Simulation summary

At the MACE-MPA-0 (machine-learned potential) level, tetragonal AgNi2VS4 in #111 (+1.2% uniaxial strain along [110]) (remark: without LO-TO splitting) shows a highest phonon wavenumber at q = 0 (without LO–TO splitting) of 368 cm^-1. At the LDA level, rhombohedral KBiSSe in #160 shows a calculated band gap Eg of 1.2 eV. According to PBEsol+D3(BJ), Au2ZnSnS4 in I-42m has a lowest zone-center optical phonon frequency (negative if imaginary) of -46.75 cm^-1. According to PBE0, rhombohedral KMgZnBO3Br2 in #146 has a calculated minimum direct energy gap of 6.298 eV.